Simulation summary

MoPd4Pt3 (space group Pmmn) was studied in r²SCAN, where its perceptual lightness L* equals 89, its CIE a* equals 0.00, its b* equals 2 and its C* value in CIELAB color space equals 2.
Within HSE, Rb2AcPaTe4 (space group P2/m) is found to have a calculated band-gap energy of 0.0 eV.